Simulation summary

β-HfNBr in R$\bar{3}$m / r2SCAN+D4 / formation energy: -1.95 eV per atom
K$_2$Zn(CO$_3$)$_2$ in R$\bar{3}$m / DFT-r2SCAN / formation energy: -1.75 eV per atom
calcite-type ScBO$_3$ / DFT-r2SCAN / formation energy: -3.27 eV per atom
La$_3$In in P6$_3$/mmc / DFT-PBE / formation energy: -0.29 eV per atom
NaInSe$_2$ in R$\bar{3}$m / DFT-r2SCAN / formation energy: -1.01 eV per atom
K$_2$GeF$_6$ in P$\bar{3}$m1 / r2SCAN+rVV10 / formation energy: -3.05 eV per atom; vs measured: formation enthalpy -2603 kJ/mol (298 K)
Rb2GeF6 in P-3m1 / r2SCAN+rVV10 / formation energy: -3.06 eV per atom
HgBeTe₂ in #122 / DFT-r2SCAN / formation energy: -0.31 eV per atom
BiScO$_3$ in R3c / DFT-r2SCAN / formation energy: -2.54 eV per atom
Ta$_4$FeSi in P4/mcc / DFT-r2SCAN / formation energy: -0.31 eV per atom
Cs2ZrO3 in Cmcm / DFT-HSE06 / formation energy: -2.49 eV per atom
NiHg in R$\bar{3}$m / DFT-r2SCAN / formation energy: 0.34 eV per atom
marcasite-type OsP$_2$ in Pnnm / DFT-r2SCAN / formation energy: -0.61 eV per atom; vs measured: formation enthalpy -33 kcal/mol (298 K)
LaAgCdP$_2$ in P3m1 / DFT-r2SCAN / formation energy: -0.84 eV per atom
Cs$_2$InAlF$_6$ in Fm$\bar{3}$m / DFT-r2SCAN / formation energy: -3.16 eV per atom
A15 Mo$_3$Pt / DFT-PBEsol / formation energy: -0.13 eV per atom